At the r2SCAN+rVV10 level, C16H13NO3 (P2_1) shows a carbon 2p occupation number per atom of 2.7, a band center ε_2p − E_VBM of occupied C states of -5.22 eV, a hydrogen 1s occupation number per atom of 0.7, a band center ε_1s − E_VBM of occupied H states of -5.92 eV, an oxygen 2p occupation number per atom of 4.5 and a band center ε_2p − E_VBM of occupied O states of -4.10 eV.
According to r2SCAN+rVV10, CsPa2Cl8 (P-1) has a band center ε_3p − E_VBM of occupied Cl states of -5.07 eV.
At the r2SCAN level, La2PdPtZn4 (Amm2) shows an EFG Vzz (Pd) of 16.6 ×10²¹ V/m², a palladium electric field gradient (EFG) asymmetry parameter of 0.15, an absolute value of the nuclear quadrupole coupling constant of palladium of 265 MHz and a highest nuclear quadrupole resonance frequency of palladium of 79.2 MHz.
At the r2SCAN level, RuV4S8 (P63/mmc) shows a magnetic moment at the Ru site of 0.06 μ_B.
At the r2SCAN+rVV10 level, LiSn2SbTe4 (P2/m) shows a density of electronic states at εF of 0.094 per eV per atom.
At the r2SCAN level, ZrTi2Ga (P4/mmm) shows a Bader partial charge averaged over Zr sites of 0.55 e, a Bader partial charge averaged over Ti sites of 0.55 e and a Bader partial charge averaged over Ga sites of -1.65 e.
At the r2SCAN+rVV10 level, C7H6ClN5Zn (P2_1/c) shows a Bader partial charge averaged over Zn sites of 1.23 e, a Bader partial charge averaged over C sites of 0.30 e, a Bader partial charge averaged over N sites of -0.66 e, a Bader partial charge averaged over H sites of 0.10 e and a Bader partial charge averaged over Cl sites of -0.68 e.
According to r2SCAN, AgIn5Ga (C2/c) has a gallium 4s occupation number per atom of 1.3, a mean energy of the filled gallium 4s states measured from the Fermi level of -5.66 eV, a gallium 4p occupation number per atom of 2.0 and a mean energy of the filled gallium 4p states measured from the Fermi level of -3.42 eV.
According to r2SCAN+rVV10, Y4BiTe3 (Cmmm) has an unscreened Drude ħω_p of 4.64 eV, a lowest-energy plasmon of 15.72 eV, a solar absorptance αs (opaque) of 52 %, a fraction of daylight transmitted by a 10-nm-thick film of 62 %, a spectral width of the hyperbolic regime of 0.00 eV and a mean imaginary dielectric constant ε₂ due to interband transitions at wavelengths of 800 to 2500 nm of 2.9.
At the r2SCAN level, AcTi4S8 (R-3m) shows an average volume per atom of 22.6 Å³ per atom.
According to r2SCAN+rVV10, BaLaIr (R-3m) has a ratio of absorption cross-section to particle volume for a small sphere suspended in water at wavelengths of 400 to 700 nm of 17 μm²/μm³ and a ratio of absorption cross-section to particle volume for a small sphere suspended in water at wavelengths of 700 to 1350 nm of 9.2 μm²/μm³.
At the r2SCAN level, YMg11Au (C2/m) shows a shear modulus of elasticity of 32.9 GPa, a Young's modulus of 80.1 GPa, a Poisson's ratio (μ) of 0.22, a mass density of 3.16 g/cm³, a bulk modulus B of 47.2 GPa and an A^U of 0.19.
At the r2SCAN level, KVNiAs2 (I-4m2) shows a mean Bader basin volume V_Bader of K of 20.7 Å3, a mean Bader basin volume V_Bader of V of 11.1 Å3, a mean Bader basin volume V_Bader of Ni of 14.6 Å3 and a mean Bader basin volume V_Bader of As of 29.2 Å3.
According to r2SCAN, AgAu5Zn2 (Immm) has a mean Bader basin volume V_Bader of Ag of 17.2 Å3, a mean Bader basin volume V_Bader of Au of 18.7 Å3 and a mean Bader basin volume V_Bader of Zn of 12.2 Å3.
At the r2SCAN level, SrSiF (R-3m) shows a silicon 3p occupation number per atom of 3.2, a band center ε_3p − E_VBM of occupied Si states of -2.38 eV, a fluorine 2p occupation number per atom of 5.8 and a band center ε_2p − E_VBM of occupied F states of -6.82 eV.
According to r2SCAN+U, K2UTaO6 (Fm-3m) has a highest nuclear quadrupole resonance frequency of oxygen of 0.314 MHz.